First-principles data

We ran SOGGA on a (110) slab of monoclinic Sc3Te4 [C2/m] (7.8 Å thick layer) and found that its calculated band gap E_g is 0.00 eV.
We ran r²SCAN+SOC on a (010) slab of monoclinic Cd5SSeTe3 [Cm] (6.7 Å thick layer) (remark: doubtful: it includes the strain energy of another functional's geometry) and found that its specific surface energy is 0.32 J m-2.
When a (11-20) slab of hexagonal FrZnBi [P-6m2] (4.7 Å thick layer) is calculated with DFT-HSE06, the VBM depth below vacuum is 3.42 eV.
When a (101) slab of tetragonal Ta3WRu2 [P4/mmm] (9.0 Å thick layer) is calculated with r²SCAN+SOC (remark: doubtful: it includes the strain energy of another functional's geometry), the specific surface energy is 3.29 J m-2.
We ran DFT-r2SCAN on hexagonal Ba2Zn2SiSn [P-6m2] and found that its density of electronic states g(E) within roughly 0.2 eV on either side of the Fermi level is 0.242 states/eV per atom.
When a (110) slab of tetragonal Ti4CoPd [P4/mmm] (8.5 Å thick layer) is calculated with PBEsol+DMFT, the largest long-lived d-shell local moment in the paramagnetic state is 0.626 Bohr magnetons, the largest instantaneous d-shell magnetic moment is 1.775 Bohr magnetons and the quasiparticle mass enhancement factor m*/m_b is 1.420.
We ran DFT-HSE06 on Ag2SiS3 [Cmc21] and found that its calculated band gap E_g is 2.48 eV.
We ran DFT-HSE06 on a (100) slab of monoclinic Mg2HfO4 [C2/m] (15.8 Å thick layer) and found that its calculated band gap E_g is 5.58 eV.
We ran DFT-HSE06 on monoclinic Ni3Pt5Pd6Al2 [C2] (remark: doubtful: it includes the strain energy of another functional's geometry) and found that its mixing enthalpy with respect to I4/mmm Pt4Pd3Al and I4/mmm Ni4Pd3Al is -83.38 meV per atom.
When Ba2Zn6Sn3 [P31m] is calculated with DFT-PBEsol, the density of electronic states g(E) within roughly 0.4 eV on either side of the Fermi level is 0.282 states/eV per atom.
When a (11-20) slab of trigonal La3ZnIn2 [P-3m1] (8.1 Å thick layer) is calculated with DFT (LDA), the calculated band gap E_g is 0.00 eV.
We ran DFT-r2SCAN on the point defect In(Sn) in tetragonal Mg2ScSn [P4/mmm] (1/8 substitution) and found that its substitutional energy is 0.27 eV.
When a (100) slab of monoclinic Zn6S5Te [C2] (17.4 Å thick layer) is calculated with DFT-PBEsol, the specific surface energy is 0.51 J m-2.
We ran HISS on the point defect V(Ba)[0] (site 1 of 3) in orthorhombic Ba5Ga2Sb [Fmmm] (periodic cell with 32 atoms) and found that its density of electronic states g(E) within roughly 0.4 eV on either side of the Fermi level is 0.765 states/eV per atom.
When monoclinic Ge2Bi2S2Te3 [Cm] is calculated with rev-vdW-DF2, the lattice parameter along the a axis is 7.193 Å, the unit cell dimension b is 4.151 Å, the unit-cell parameter c is 17.42 Å, the D_calc is 6.511 g cm⁻³, the average distance from each atom to its closest neighbor is 2.846 Å and the mean bond length at the Bi site for 3-fold coordination is 2.903 Å.
When a (001) film of SrNi2In2 (about 10 Å thick (on the ordered crystal's own axes), with Sn for the outermost In) is calculated with DFT-PBEsol, the work function Φ is 4.44 eV.
When a (010) slab of monoclinic Zn2SnAs3 [Cc] (6.1 Å thick layer) is calculated with DFT-r2SCAN, the work function Φ is 5.61 eV.
We ran DFT-HSE06 on the (110) surface of VS [Pnma] (8.3 Å film) and found that its work function Φ is 4.29 eV.
When the point defect Sc(Ni) in B2 NiAl (1/16 substitution) is calculated with DFT-r2SCAN, the lattice parameter along the a axis is 2.901 Å, the mean distance between the dopant and its 8 nearest neighbours is 2.675 Å and the per-atom volume change ΔV/V_0 is 3.930 %.
When a (010) slab of monoclinic CsPdTe [C2/m] (9.1 Å thick layer) is calculated with DFT-r2SCAN, the average distance from each atom to its closest neighbor is 2.907 Å, the geometric slab thickness excluding atomic radii is 7.638 Å and the min. internuclear distance is 2.531 Å.
When Y4AlS3 [Cmmm] is calculated with HSE03, the density of electronic states g(E) within roughly 0.4 eV on either side of the Fermi level is 0.315 states/eV per atom.
When the point defect Zr(Cu) in stannite-type Cu2ZnSnS4 (1/10 substitution) is calculated with TM (remark: doubtful: the moment doesn't fit the electron count, so bands are partly filled on this k-mesh), the net spin magnetisation per cell is 0.736 Bohr magnetons and the largest single-site spin moment (m_max) is 0.165 Bohr magnetons.
When a (10-10) slab of hexagonal BaMo3Se3 [P63/m] (7.7 Å thick layer) is calculated with optB86b-vdW, the density of electronic states g(E) within roughly 0.2 eV on either side of the Fermi level is 0.404 states/eV per atom.
When a (110) slab of tetragonal Nb5WMn4 [P4/mmm] (8.7 Å thick layer) is calculated with MACE-MPA-0 (machine-learned potential), the specific surface energy is 2.14 J m-2.